{"compound": "barium lutetium oxide Ba3Lu4O9", "space_group": "R3", "system": "(01-12)-oriented surface", "method": "r2SCAN+rVV10", "specific surface energy [J/m^2]": 1.16}
{"compound": "Y-Ni-Zn compound Y4Ni3Zn", "space_group": "Pmm2", "method": "r2SCAN", "formation energy per atom [eV atom⁻¹]": -0.36}
{"compound": "BaNd2ZnO5", "space_group": "I4/mcm", "method": "derived from a search for surface states (r2SCAN)", "remark": "may differ on a face or cut of like energy; 4f levels left out", "fraction of the bulk semilocal band gap retained at the surface [%]": 100}
{"compound": "strontium niobium oxide Sr4Nb5O15", "space_group": "C2/m", "system": "(20-1)-oriented surface", "method": "r2SCAN", "E_vac − E_F [eV]": 3.16}